DFT results

* Ni (111) on β-NaFeO2-type MgSiN$_{2}$ (100): r2SCAN+rVV10 with HSE06 band edges electron barrier height 3.26 eV
* NiSb$_{2}$ (101)/BaZnOS (110) Schottky contact: r2SCAN+rVV10 with HSE06 band edges (remark: this method failed a lab check: a barrier's change between two metals on one substrate) electron barrier height 2.41 eV, hole barrier height 0.97 eV